Simulation summary

rhombohedral SnZnGe₂O₆ (space group R3), neutral V_O center (2-fold site), 40-atom cell by DFT-PBEsol -> DOS within ~0.4 eV of E_F 0.043 states/eV per atom